Calculated properties

Within r²SCAN, N-site O (O_N) in ScTaN2 (P6_3/mmc) (sublattice concentration 1/16) is found to have a cell length a of 3.060 Å, a cell parameter along the c axis of 10.66 Å, an average bond length at the dopant site (6 nearest neighbors) of 2.250 Å and a lattice volume change on a per-atom basis of 0.140 %.

Within PBEsol, KAgTe (P4/nmm) is found to have a cell length a of 4.720 Å, a cell parameter along the c axis of 7.880 Å, a ρ of 5.195 g/cc, a mean nearest-neighbour (NN) spacing of 3.080 Å and a shortest interatomic distance of 2.887 Å.

Within r2SCAN+rVV10, WMo3S3Te5 (P1) is found to have a cell length a of 3.402 Å, a length of lattice vector b of 5.864 Å and a cell parameter along the c axis of 14.05 Å.

Within PBEsol, Si-site Al (Al_Si) in willemite-II Si3N4 (sublattice concentration 1/12) is found to have a cell length a of 6.489 Å, an average bond length at the dopant site (4 nearest neighbors) of 1.859 Å and a lattice volume change on a per-atom basis of 1.512 %.

VPO5 (C2/m) was studied in PBEsol, where its cell length a equals 8.889 Å, its length of lattice vector b equals 6.203 Å and its cell parameter along the c axis equals 6.202 Å.

Within PBE+D3(BJ), 1T-NbSe2 is found to have a cell length a of 3.424 Å, a cell parameter along the c axis of 6.105 Å, a ρ of 6.720 g/cc, a mean nearest-neighbour (NN) spacing of 2.596 Å and an average interlayer distance d of 6.105 Å. When it is measured, a = 3.53, c = 6.29 Å (1T). When NbSe2 (2H, P63/mmc) is measured, the density is 6.3 g/cm³.

Vanadium-site Ta (Ta_V) in D022 VAl3 (with 20% tantalum) was studied in r²SCAN, where its cell length a equals 3.764 Å, its cell parameter along the c axis equals 8.303 Å, its average bond length at the dopant site (12 nearest neighbors) equals 2.780 Å and its lattice volume change on a per-atom basis equals 1.819 %.

Within PBE, N-site S (S_N) in TiN (with 12.5% sulfur) is found to have a cell length a of 4.352 Å, an average bond length at the dopant site (6 nearest neighbors) of 2.357 Å and a lattice volume change on a per-atom basis of 7.551 %.

Cd-site Ga (Ga_Cd) (next to 2 Se and 2 Te) in ordered CdS0.4Se0.4Te0.2 (I-4m2) (with 10% gallium) was studied in PBE, where its cell length a equals 4.376 Å, its cell parameter along the c axis equals 30.62 Å, its average bond length at the dopant site (4 nearest neighbors) equals 2.672 Å and its lattice volume change on a per-atom basis equals -0.374 %.

B-site C (C_B) (next to 6 B) in boron subarsenide (B6As) (sublattice concentration 1/24) was studied in PBE (remark: doubtful), where its cell length a equals 6.152 Å, its cell parameter along the c axis equals 11.87 Å, its average bond length at the dopant site (6 nearest neighbors) equals 1.791 Å and its lattice volume change on a per-atom basis equals -0.755 %.

α-Mg3Bi2 (P-3m1) was studied in PBE, where its cell length a equals 4.714 Å, its cell parameter along the c axis equals 7.419 Å, its ρ equals 5.709 g/cc, its mean nearest-neighbour (NN) spacing equals 2.992 Å and its shortest interatomic distance equals 2.946 Å. Measurements on it find a = 4.675, c = 7.39 Å (hexagonal) and a density of 5.95 g/cm³.

Within PBE, Sb-site Sn (Sn_Sb) in ordered Ga0.5Al0.5Sb (P-4m2) (sublattice concentration 1/16) is found to have a cell length a of 4.402 Å, a cell parameter along the c axis of 6.223 Å, an average bond length at the dopant site (4 nearest neighbors) of 2.659 Å and a lattice volume change on a per-atom basis of 0.061 %.

AuCuHgI4 (P222) was studied in PBE, where its cell length a equals 6.222 Å, its length of lattice vector b equals 6.438 Å, its cell parameter along the c axis equals 6.484 Å, its ρ equals 6.193 g/cc, its mean nearest-neighbour (NN) spacing equals 2.695 Å and its mean bond length at the Au site for 4-fold coordination equals 2.819 Å.

Within r²SCAN, Mg-site Na (Na_Mg) (site 2 of 2) in ordered Mg0.5Zn0.5O (Pmmn) (with 25% sodium) is found to have a cell length a of 3.011 Å, a length of lattice vector b of 4.235 Å, a cell parameter along the c axis of 12.16 Å, an average bond length at the dopant site (6 nearest neighbors) of 2.235 Å and a lattice volume change on a per-atom basis of 1.805 %.

4H-ZnS was studied in PBEsol, where its cell length a equals 3.780 Å and its cell parameter along the c axis equals 12.37 Å. Measurements on ZnS (P63mc) find a = 3.81, c = 12.45 Å (4H).

Ga-site Al (Al_Ga) (site 1 of 2) in In2GaN3 (P3m1) (sublattice concentration 1/6) was studied in PBE, where its cell length a equals 3.454 Å, its cell parameter along the c axis equals 16.92 Å, its average bond length at the dopant site (4 nearest neighbors) equals 1.980 Å and its lattice volume change on a per-atom basis equals -0.580 %.

Within PBEsol, ordered Mg0.4Hg0.4Zn0.2Te (Cm) is found to have a cell length a of 14.95 Å, a length of lattice vector b of 4.524 Å and a cell parameter along the c axis of 11.08 Å.

Within r²SCAN, Si-site P (P_Si) (next to 4 Si) in ordered Sn0.25Ge0.125Si0.625 (R3m) (sublattice concentration 1/20) is found to have a cell length a of 4.076 Å, a cell parameter along the c axis of 39.68 Å, an average bond length at the dopant site (4 nearest neighbors) of 2.429 Å and a lattice volume change on a per-atom basis of -0.250 %.

TaNbN (P4/nmm) was studied in PBEsol, where its cell length a equals 3.120 Å, its cell parameter along the c axis equals 7.907 Å, its ρ equals 12.42 g/cc, its mean nearest-neighbour (NN) spacing equals 2.199 Å and its shortest interatomic distance equals 2.196 Å.

N-site C (C_N) (site 1 of 2) in Li16Nb2N8O (R-3) (sublattice concentration 1/8) was studied in PBE, where its cell length a equals 5.993 Å, its cell parameter along the c axis equals 25.82 Å, its average bond length at the dopant site (8 nearest neighbors) equals 2.184 Å and its lattice volume change on a per-atom basis equals 2.157 %.

Within PBE, Zn substituting for B in AlBAs2 (R3m) (1 in 7) is found to have a cell length a of 3.741 Å, a cell parameter along the c axis of 18.96 Å, an average bond length at the dopant site (4 nearest neighbors) of 2.472 Å and a lattice volume change on a per-atom basis of 2.365 %.

Within PBE, O-site N (N_O) (site 1 of 2) in ordered Ba0.5Sr0.5ZrO3 (I-42m) (with 8.33% nitrogen) is found to have a cell length a of 5.886 Å, a cell parameter along the c axis of 8.563 Å, an average bond length at the dopant site (2 nearest neighbors) of 2.171 Å and a lattice volume change on a per-atom basis of 0.895 %.

Cl substituting for Se in 2H-WSe2 (P63/mmc) (under -0.5% of biaxial strain in the (0001) plane, 1 in 16) was studied in PBE+D3(BJ), where its cell length a equals 3.264 Å, its cell parameter along the c axis equals 12.77 Å, its average bond length at the dopant site (3 nearest neighbors) equals 2.499 Å and its lattice volume change on a per-atom basis equals -0.317 %.

rhodochrosite (MnCO3) was studied in PBE, where its cell length a equals 4.806 Å and its cell parameter along the c axis equals 15.76 Å. As measured, it has a = 4.777, c = 15.664 Å (rhodochrosite).